Simulation summary

Calculations on the band of the C-C stretch of CH3 bonded to C (mixed with the rock of CH3 bonded to C; the higher in wavenumber of 2 such; 2 modes per cell) at the reacting site after the step O-H* + O-Hf(NEtMe)3* → (O)2Hf(NEtMe)2* + HNEtMe (earlier: Hf(NEtMe)4 binds at O-H and loses NEtMe as HNEtMe) on a-SiO2 surface at a coverage of 4.1 OH/nm² (slab model with a cell area of 1.5 nm²) with rev-vdW-DF2 (remark: not checked against measurements; one small patch, and a learned potential made the glass; the product may have lower forms) yield an infrared intensity I⊥ (per cell, field perpendicular to the surface plane) of 4.4 km/mol.